DFT results

## V_O near the interfaces of a Hf0.5Zr0.5O2/SiO2 bilayer on Si(001), 1.8 Å into the amorphous Hf0.5Zr0.5O2 from interface 3, the second interface of SiO2 with Hf0.5Zr0.5O2, at a site bonded to 1 Hf + 1 Si
TASK results
remark: one site in one model; a metastable level in HSE06; not converged with the cell's size; a lower structure may be missing; the same calculation in HSE06 missed its lab check
thermodynamic charge-state transition energy (+2/+1) from the top of the silicon valence band: 0.47 eV

## adsorbed HCHO on Co/Si-terminated CoSi2(110)
detailed balance with unit sticking on RPBE//rev-vdW-DF2 results
remark: the same calculation in rev-vdW-DF2 missed its lab check on binding energies
log10 k_des(200 °C) in s⁻¹: 4.0
log10 k_des(300 °C) in s⁻¹: 6.3
log10 k_des(400 °C) in s⁻¹: 7.8

## 3C-SiC, C vacancy defect neighboring interstitial H, 3C polytype, charge 0, spin 1/2, about C2v symmetry, nucleus: Si with 1 H at 1.63 Å and 3 C at 1.87 to 1.89 Å, with the most spin, mean of 2 alike
DFT-HSE06 results
remark: the isotropic part lacks core polarization
²⁹Si A-tensor principal component of least magnitude: -240 MHz
middle principal silicon-29 HFC value by magnitude: -242 MHz
silicon-29 hyperfine interaction along the principal axis of strongest coupling: -348 MHz

## SiFI3 adsorbed on Si-terminated MnP-type RhSi(011) (axes b < a < c)
detailed balance with unit sticking on rev-vdW-DF2 results
remark: this method missed its lab check on binding energies; some starts fell apart, so it may be short-lived
log10 k_des(200 °C) in s⁻¹: 8.4
log10 k_des(300 °C) in s⁻¹: 9.9
log10 k_des(400 °C) in s⁻¹: 10.8